Calculated properties

With r2SCAN, we obtain for CePu₂S₃ in P-3m1 a DOS at EF with SOC of 0.80 per eV per atom. Calculations on Pd9SnSb2 in P4/mmm with r2SCAN yield a DOS at EF with SOC of 0.55 per eV per atom. Calculations on Y₃CSb in Cmcm with r2SCAN yield a DOS at EF with SOC of 0.65 per eV per atom. Calculations on MgZrIr2 in Fm-3m with r2SCAN yield a DOS at EF with SOC of 0.06 per eV per atom and a SOC-corrected cohesive energy of 5.84 eV/atom. Calculations on Pb₆Sb₂AsI₃ in C2/m with r2SCAN+rVV10 yield a DOS at EF with SOC of 0.04 per eV per atom. Calculations on Tl₃U₃NpS₈ in R-3m with r2SCAN+rVV10 yield a DOS at EF with SOC of 0.36 per eV per atom. With r2SCAN, we obtain for W2Ni3Si in P63/mmc a DOS at EF with SOC of 0.63 per eV per atom and a SOC-corrected cohesive energy of 5.88 eV/atom. With r2SCAN, we obtain for Sc₄SnSbN₂ in P-6m2 a DOS at EF with SOC of 0.52 per eV per atom. With r2SCAN, we obtain for V2IrSi2 in P4/mbm a DOS at EF with SOC of 0.39 per eV per atom and a SOC-corrected cohesive energy of 5.61 eV/atom. Calculations on La₄IrIn in C2/c with r2SCAN yield a DOS at EF with SOC of 0.74 per eV per atom. Calculations on Pd₇CuSb₂ in I4/mmm with r2SCAN yield a DOS at EF with SOC of 0.36 per eV per atom. With r2SCAN, we obtain for Y2MnIr4P3 in P-4m2 a DOS at EF with SOC of 0.35 per eV per atom and a SOC-corrected cohesive energy of 5.74 eV/atom. With r2SCAN, we obtain for SrPd₂SnSi in P4/nmm a DOS at EF with SOC of 0.47 per eV per atom. With r2SCAN, we obtain for La₃PtAl₃Ge₂ in P-62m a DOS at EF with SOC of 0.54 per eV per atom. Calculations on Mg₆Ir₇Al₁₆ in Fm-3m with r2SCAN yield a DOS at EF with SOC of 0.34 per eV per atom and a SOC-corrected cohesive energy of 4.57 eV/atom. With r2SCAN, we obtain for TiFeSb in Pnma a DOS at EF with SOC of 0.38 per eV per atom. With r2SCAN, we obtain for Sr₂PtP₂ in C2/m a DOS at EF with SOC of 0.29 per eV per atom. With r2SCAN+rVV10, we obtain for Na₆TlBr₈ in Fm-3m a DOS at EF with SOC of 0.11 per eV per atom. With r2SCAN, we obtain for YIr₃B in Pm-3m a DOS at EF with SOC of 0.48 per eV per atom and a SOC-corrected cohesive energy of 6.54 eV/atom. With r2SCAN, we obtain for Nb11W5 in Pm-3m a DOS at EF with SOC of 1.00 per eV per atom and a SOC-corrected cohesive energy of 6.75 eV/atom. With r2SCAN, we obtain for Au₇Bi₂ in R-3m a DOS at EF with SOC of 0.24 per eV per atom. With r2SCAN, we obtain for Ce₂Ir₃Ge₅ in Ibam a DOS at EF with SOC of 0.63 per eV per atom. Calculations on CaHf₂N₃ in Immm with r2SCAN yield a DOS at EF with SOC of 0.33 per eV per atom and a SOC-corrected cohesive energy of 6.41 eV/atom. Calculations on Sc₁₀Sn₃Bi₃ in P-62m with r2SCAN yield a DOS at EF with SOC of 0.58 per eV per atom. With r2SCAN, we obtain for CoTa₈Se₈ in Pnma a DOS at EF with SOC of 0.36 per eV per atom. Calculations on In2Ga3Bi in C2/m with r2SCAN yield a DOS at EF with SOC of 0.37 per eV per atom. With r2SCAN, we obtain for CuGaSn in F-43m a DOS at EF with SOC of 0.33 per eV per atom. With r2SCAN, we obtain for Ca₅Pt in Pnma a DOS at EF with SOC of 0.78 per eV per atom and a SOC-corrected cohesive energy of 3.01 eV/atom. Calculations on HfTa₄Nb₂ in Ama2 with r2SCAN yield a DOS at EF with SOC of 0.66 per eV per atom and a SOC-corrected cohesive energy of 6.89 eV/atom. Calculations on Hf₄MoPd in P4/mmm with r2SCAN yield a DOS at EF with SOC of 1.11 per eV per atom. Calculations on Mg₄IrAu₃ in P4/mmm with r2SCAN yield a DOS at EF with SOC of 0.25 per eV per atom. With r2SCAN+rVV10, we obtain for NiNTe in Immm a DOS at EF with SOC of 0.73 per eV per atom.